First-principles data

The complex formed by an As substitutional on N and an As substitutional on N in wurtzite GaN (charge +1, spin 1/2, about Cs symmetry, nucleus: Ga with 4 N at 1.95 to 1.96 Å, 3.31 Å from the atom with the most spin, mean of 2 alike) was studied in HSE06 (remark: the isotropic part lacks core polarization), where its ⁶⁹Ga isotropic hyperfine coupling equals -7.11 MHz and its axial hyperfine coupling constant b of ⁶⁹Ga (with A∥ = a + 2b) equals 0.81 MHz.
Within PBEsol on HSE06 geometries, the complex formed by a Be substitutional on Ga and an Al substitutional on Ga in monoclinic Ga₂O₃ (charge +1, spin 1, on the Ga site with 4 O at a mean 1.84 Å and the Ga site with 6 O at a mean 2.00 Å, about C1 symmetry, nucleus: Ga with 6 O at 1.91 to 2.18 Å, 2.18 Å from the atom with the most spin) (remark: the isotropic part lacks core polarization) is found to have a ⁶⁹Ga isotropic hyperfine coupling of -23.5 MHz and an axial hyperfine coupling constant b of ⁶⁹Ga (with A∥ = a + 2b) of 0.18 MHz.
The complex formed by a Si substitutional on As and antisite Ga on the As sublattice in zincblende GaAs (F4̄3m, No. 216) (charge 0, spin 1/2, about C1 symmetry, nucleus: Ga with 3 As at 2.42 to 2.49 Å and 1 Ga at 2.50 Å, 2.5 Å from the atom with the most spin) was studied in HSE06 (remark: sensitive to the k-mesh; the isotropic part lacks core polarization), where its ⁶⁹Ga isotropic hyperfine coupling equals 169 MHz and its axial hyperfine coupling constant b of ⁶⁹Ga (with A∥ = a + 2b) equals 33.1 MHz.
Within r2SCAN on HSE06 geometries, the complex formed by a Nb substitutional on Zr and a Ga substitutional on Zr in monoclinic ZrO₂ (charge +1, spin 1/2, about C1 symmetry, nucleus: Ga with 6 O at 1.91 to 2.15 Å, part of the defect, 2.15 Å from the atom with the most spin) (remark: a lower, rearranged state exists; the isotropic part lacks core polarization; in a test radical the isotropic part was over 25% off the all-electron value) is found to have a ⁶⁹Ga isotropic hyperfine coupling of -45.5 MHz and an axial hyperfine coupling constant b of ⁶⁹Ga (with A∥ = a + 2b) of -0.98 MHz.